ordered Si₁.₅Ge₁.₅N₄ (space group Cc), +5.4% shear strain between [001] and [010]; r²SCAN+rVV10; electron effective mass 0.38 electron masses